First-principles data

crystal  symmetry  method  net magnetic moment μ [Bohr magnetons per atom]
chalcopyrite CuBSe2  I-42d  HSE06  0.00
MoGeAs  Cm  r2SCAN  0.00